{"compound": "Fe3Co5", "space_group": "Pmm2", "system": "-1.5% uniaxial strain along [001]", "method": "MACE-MPA-0 (machine-learned potential)", "E_strained − E_unstrained [meV atom⁻¹]": 1.636, "σ (uniaxial, tension positive) [GPa]": -2.986}
{"compound": "TiNiCu", "space_group": "I4mm", "method": "EAM (force field)", "remark": "doubtful: it relaxed to a cell whose proportions differ from the given one's by over 8%", "volume [A^3/atom]": 14}